Computed values

LC-ωPBE-D3(BJ)/SMD//B3LYP-D4 gives the aqueous reaction with reactants H2O2 and Si(OH)3(CH2SiH3) and products H2O and Si(OH)3(OCH2SiH3) (in pure water, 1 M undissociated molecules, continuum solvation only) (remark: checked against only a few measurements) a Gibbs free energy change for the reaction at 25 °C of -303.7 kJ mol⁻¹.
r2SCAN+rVV10 predicts that Sc-doped wurtzite AlN with Sc on 4.17% of cation sites (σ = 0, monodomain, single SQS configuration, Al46Sc2N48) has a piezoelectric tensor component e33 of 1.60 C/m², a piezoelectric tensor component e31 of -0.62 C/m², a piezoelectric tensor component e15 of -0.31 C/m² and a substrate-clamped piezoelectric coefficient (e31,f) of -1.12 C/m².
r2SCAN+rVV10 gives the removal of one surface atom as SiBr(g) on initially bare Si0.5Ge0.5(100), with buckled dimers (p(2×2)), after adsorbing 6.5 Br per nm² (1.23 nm² cell) (remark: not checked against measurements; an upper bound; one random arrangement of the alloy) an energy cost of removal at the easiest site found, with any ligands abstracted from the surface of 5.53 eV.
rev-vdW-DF2 on r2SCAN+rVV10 geometries predicts that one Cu atom on free-standing pristine monolayer h-BN (remark: not checked against measurements) has a penetration barrier through the sheet from the landing site of 6.51 eV.
optB88-vdW//rev-vdW-DF2 predicts that NH3* + Br* → NH2* + HBr* on Al-terminated Al3Ta(110) (remark: the same calculation in rev-vdW-DF2 missed its lab check; a lower minimum lies just before the saddle) has a reaction barrier referenced to the separately adsorbed reactants of 1.41 eV.
rev-vdW-DF2 predicts that Zr4Al3 (space group P6/mmm) has an enthalpy of formation at 298 K (harmonic approximation) of -0.467 eV per atom.
PBEsol gives a triangular Ru island of 10 atoms on the (0001) surface of ruthenium (space group P63/mmc, #194) (one monolayer in height, in registry with no stacking fault, not reconstructed, 6×6 periodic cell, perimeter of type B steps (triangular microfacets)) an energy gain upon relaxation of 1.80 eV, an avg. in-island bond length ⟨d⟩ of 2.584 angstrom and an avg. height w.r.t. the clean terrace level of 2.02 angstrom.
rev-vdW-DF2 gives Ti on Mo's site beside a vacancy of S in free-standing monolayer 2H-MoS2 (remark: such values missed their lab check) a (-/2-) defect level above the top of the valence band of 1.74 eV, a (-/2-) defect level below the bottom of the conduction band of -0.01 eV and a charge-state transition energy E(-1/-2) on the absolute vacuum scale of -4.42 eV.
r2SCAN+rVV10 gives the removal of one surface atom as Cu(g) on initially bare Cu(110), after adsorbing 8.4 N per nm² (0.72 nm² cell) (remark: not checked against measurements; a rebuilt layer, which a real surface needn't reach; an upper bound) an energy cost of removal at the easiest site found, with any ligands abstracted from the surface of 4.09 eV.
r2SCAN+rVV10//rev-vdW-DF2 gives MoCpN adsorbed on Mo(110) (remark: the same calculation in rev-vdW-DF2 missed its lab check) a formation energy taking Mo(s), CH4(g), NH3(g) and H2(g) as the reference states of 3.93 eV.
r2SCAN+rVV10//rev-vdW-DF2 predicts that NH2N(ads) on β-Mo2N(001) (Mo/N-term.) (remark: the same calculation in rev-vdW-DF2 missed its lab check) has a formation energy referenced to gas-phase NH3 and H2 of 0.41 eV.
ωB97M-V/SMD//B3LYP-D4 with no outer waters predicts that the aqueous conversion of [Hf(C2H5NO2)(OH)4(H2O)] and C2H5NO2 into [Hf(C2H4NO2)2(OH)2(H2O)] with elimination of 2 H2O (ligand, in any protonation state: glycinate) (remark: not checked against measurements, and ωB97M-V/SMD's mean absolute error on binding constants is 8.1 log units) has a logarithm of the equilibrium constant (log_10 K) at 25 °C of 7.1 and a standard molar Gibbs energy of reaction at 25 °C of -40.8 kJ mol⁻¹.